DFT results

hexagonal Nb₃S₄ (11-20) on hexagonal ScAl₃C₃ (10-10) was studied in r²SCAN+rVV10 (remark: this method failed a lab check: work of separation), where its ideal work of separation (W_sep) equals 1.71 J/m^2.

Fm-3m Al(110) on F-43m LiAlSi(110) was studied in r²SCAN+rVV10 (remark: this method failed a lab check: work of separation), where its ideal work of separation (W_sep) equals 1.24 J/m^2.

Within r²SCAN+rVV10, cubic Sr₃BiN (110) on cubic ZnTe (110) is found to have an ideal work of separation (W_sep) of 0.491 J/m^2, a minimum distance across the interface d_min of 2.69 Å and an interface dipole (ID) of -1.65 eV.

Within r²SCAN+rVV10, cubic Al (111) on tetragonal CuAl₂ (110) is found to have an ideal work of separation (W_sep) of 2.02 J/m^2, a minimum distance across the interface d_min of 2.67 Å and a contact potential difference of -0.375 eV.

tetragonal ZrSiO₄ (100) on trigonal Te (10-10) was studied in r²SCAN+rVV10, where its ideal work of separation (W_sep) equals 0.379 J/m^2, its minimum distance across the interface d_min equals 3.08 Å and its interface dipole (ID) equals 0.803 eV.

trigonal BaZnO₂ (10-10) on rhombohedral CuInO₂ (01-12) was studied in r²SCAN+rVV10, where its ideal work of separation (W_sep) equals 1.64 J/m^2, its minimum distance across the interface d_min equals 2.06 Å and its interface dipole (ID) equals -1.83 eV.

hexagonal K₃Sb (10-10) on cubic Cu₂O (111), lattice match 2 was studied in r²SCAN+rVV10, where its ideal work of separation (W_sep) equals 1.01 J/m^2, its minimum distance across the interface d_min equals 2.41 Å and its interface dipole (ID) equals -3.47 eV.

Within r²SCAN+rVV10, tetragonal LiOH (001) on tetragonal BiOBr (001) is found to have an ideal work of separation (W_sep) of 0.169 J/m^2, a minimum distance across the interface d_min of 2.53 Å and an interface dipole (ID) of -0.0420 eV.

Within r²SCAN+rVV10, trigonal HfS₂ (0001) on rhombohedral La₄Ti₃O₁₂ (0001) is found to have an ideal work of separation (W_sep) of 0.389 J/m^2, a minimum distance across the interface d_min of 3.14 Å and an interface dipole (ID) of 0.300 eV.

tetragonal HfO₂ (001) on tetragonal NiSi₃P₄ (102), lattice match 2 was studied in r²SCAN+rVV10, where its ideal work of separation (W_sep) equals 0.784 J/m^2, its minimum distance across the interface d_min equals 1.62 Å and its interface dipole (ID) equals -0.0197 eV.

Im-3m V(100) on Fm-3m SrO(100) was studied in r²SCAN+rVV10 (remark: this method failed a lab check: work of separation), where its ideal work of separation (W_sep) equals 1.18 J/m^2.

tetragonal Ba₂SnO₄ (001) on cubic NaBr (100) was studied in r²SCAN+rVV10, where its ideal work of separation (W_sep) equals 0.647 J/m^2, its minimum distance across the interface d_min equals 2.47 Å and its interface dipole (ID) equals -2.01 eV.